Calculated properties

[DFT-r2SCAN] amorphous Ga-Zn oxide (Ga:Zn = 5:1), Zn atom (bonded to 5 O at 1.93 to 2.47 Å), defect-free, quenched sample 1 (remark: such values missed their lab check; a learned potential made the glass): ⁶⁷Zn quadrupolar coupling constant C_Q = 16.9 MHz, quadrupolar asymmetry parameter ηQ = 0.47
[rev-vdW-DF2//r²SCAN+rVV10] (2×1)-reconstructed Si(100) carrying one H on every dimer atom, etch step H(g) → H (on the site's own Si), with the surface's Ge-Si parted (the first reaction of H• near the Si-Si dimer bond of (*Ge)2(*SiH)SiH; Ge in place of two of the site's Si neighbours), 1.18 nm² cell (remark: not checked against measurements): energy change from the separated reactants to the product = -1.29 eV
[r²SCAN+rVV10//PBE0-D3(BJ)] the gas-phase reaction cyclo[CH(SiH3)CHCHCHCH] → CpH + SiH2 (remark: not checked against measurements): reaction enthalpy at 298 K = 265.5 kJ/mol
[r²SCAN-D4//ωB97X-D3(BJ)] gaseous SiCp⁻, singlet, rearranged, anion of: (cyclopentadienyl)silicon (remark: a ground state's spin is unsure): Eel(S = 1) − Eel(S = 0) = -0.04 eV
[B3LYP-D4/C-PCM with no outer waters] SbCl5²⁻ ion in water solution, square pyramidal, singlet: smallest bond length between Sb and Cl = 2.462 Å, maximum Sb–Cl bond length = 2.688 Å
[transition-state theory on PBEsol] one Al adatom at the A step of Ru(0001), the step with a square microfacet (remark: the same calculation in r2SCAN+rVV10 missed its lab check on barriers): k_terrace per path for hopping (T = 25 °C) = 2.1e+09 s⁻¹, k_terrace per path for hopping (T = 100 °C) = 9.5e+09 s⁻¹, k_terrace per path for hopping (T = 250 °C) = 5.3e+10 s⁻¹, k_terrace per path for hopping (T = 400 °C) = 1.4e+11 s⁻¹
[rev-vdW-DF2//r²SCAN+rVV10] otherwise clean Si0.25Ge0.75(001)-2×1, reaction H* + H* → H2(g) (recombinative desorption) at the two atoms of one dimer (Si-H and Si-H), 2.51 nm² cell (remark: not checked against measurements; one random arrangement of the alloy): reaction energy to the separated products = 1.69 eV, E_rxn, adsorbed final state, no desorption = 1.63 eV, product desorption energy = 0.06 eV
[ωB97M-V//ωB97X-D3(BJ)] gas-phase dissociation Ga(CH2Ph)Cl2 → GaCl2 + CH2Ph (remark: not checked against measurements): bond dissociation energy D_0 = 2.66 eV
[non-spin-polarized r²SCAN+rVV10//rev-vdW-DF2] reaction cyclo[CCCHCHCH]* → cyclo[CCCCHCH]* + H* on RuAl(100) (remark: the same calculation in rev-vdW-DF2 missed its lab check; these minima needn't be the lowest): ETS − E_min, with min the local minimum just before the transition state = 1.474 eV, ETS − E(local minimum just after the TS) = 0.519 eV
[r²SCAN ΔSCF on r²SCAN+rVV10 geometries] bare Rh(111), C atom (bonded to H and 2 C, and to Rh of the surface; C-C 1.44 to 1.46 Å, C-surface Rh 2.20 Å) of intact adsorbed Ru(EtCp)2, coverage 1.01 per nm² (remark: its lab check passed, but had no case like this; partly dissociated, with a bond stretched by over 18%): EB(C 1s) (EF = 0, calibrated to one experimental line) = 284.01 eV
[r²SCAN-D4//PBE0-D3(BJ)] gas-phase reaction AlMe2Cl(thf) → AlMe2Cl + THF, thf: tetrahydrofuran (remark: this method missed its lab check): reaction enthalpy for bond cleavage at 298 K = 115.3 kJ/mol
[r²SCAN+rVV10] Si0.5Ge0.5(100)-(2×1) with the single dangling bond of every dimer atom passivated by H, band of the umbrella of CH3 bonded to Si (3 modes per cell) at the reacting site after the step Si-H* + SiMe3(NMe2) → Si-SiMe3* + HNMe2, 1.2 nm² cell (remark: not checked against measurements; this method's intensities are noisy on Si and Ge, and weak ones by twofold or more; one random arrangement of the alloy; the product may have lower forms): IIR per cell (E ⊥ surface) = 5.9 km/mol
[ωB97X-D3(BJ)] intermediate of the gas-phase ligand exchange Cu(iPr-amd) + AlH3 → CuH + AlH2(iPr-amd), singlet, with both the old and the new bonds; iPr-amd: N,N'-diisopropylacetamidinate: length of the Cu–N bond that is cleaved in the reaction = 1.90 Å, Mayer bond order for the copper–nitrogen bond that undergoes cleavage in the reaction = 0.57, length of the Al–H bond that is cleaved in the reaction = 1.86 Å, Mayer bond order for the aluminum–hydrogen bond that undergoes cleavage in the reaction = 0.34, copper–hydrogen distance for the bond that the reaction forms = 1.55 Å, Mayer bond order for the copper–hydrogen bond established in the course of the reaction = 0.59
[DFT-r2SCAN] one Bi atom dissolved in the fluorosilicate dielectric (SiOF) with 7% F, charge -1, Fermi level at mid-gap, mean over cells' lowest sites (remark: not checked against measurements; the glass is a bond-switching model): solution energy referenced to bulk Bi = 4.96 eV, E_sol (ref. free Bi atom) = 2.68 eV
[r²SCAN+rVV10] Ni_6 on 2D hexagonal BN (monolayer), unreacted with the surface (remark: this method missed its lab check; the flat form isn't level): energy of the heaped or upright form less the flat-lying form = -1.01 eV
[DFT-r2SCAN] amorphous indium gallium zinc oxide with an atomic ratio of In:Ga:Zn = 4:2:3, In atom (bonded to 6 O at 2.13 to 2.38 Å), defect-free, quenched sample 4 (remark: such values missed their lab check, which had only other elements; a learned potential made the glass): ¹¹⁵In quadrupolar coupling constant C_Q = 234 MHz, quadrupolar asymmetry parameter ηQ = 0.59